DFT results

## Na3SI in Pm-3m, No. 221, started as Pm-3m
PET-OMat-S (machine-learned potential) results
heat of formation: -1.2 eV atom⁻¹

## Al2LuScO6 in P21/c, No. 14
rVV10 results
remark: doubtful: it includes the strain energy of another functional's geometry
heat of formation: -3.3 eV atom⁻¹